Ta(NH)F<sub>2</sub> adsorbate on an ε-TaN(10-11) slab with N termination by rev-vdW-DF2 -> smallest bond length between Ta of the adsorbate and N of the surface 2.08 angstrom, minimum Ta(ads)-Ta(surf) bond distance 2.72 angstrom, smallest bond length between F of the adsorbate and Ta of the surface 2.18 angstrom, smallest bond length between N of the adsorbate and Ta of the surface 2.19 angstrom, r<sub>max</sub>(Ta–F), adsorbate-internal bonds 2.04 angstrom, adsorbate Ta–N bond length 2.03 angstrom